[r2SCAN] Cu3PtPd (C2/m): mean Bader charge (Pd) = -0.23 e, mean Bader charge (Pt) = -0.46 e, mean Bader charge (Cu) = 0.23 e
[r2SCAN] AlIn4Ca5 (P4/mmm): reflectance (450 nm) = 60 %, reflectance (550 nm) = 55 %, reflectance (633 nm) = 67 %, reflectance (650 nm) = 66 %
[r2SCAN] Sn4GaMg5 (P4/mmm): wavelength (dip in reflectance) = 480 nm, reflectance (dip in reflectance) = 71 %
[r2SCAN+rVV10] K2UZr2Se6 (C2/m): formation energy = -1.61 eV per atom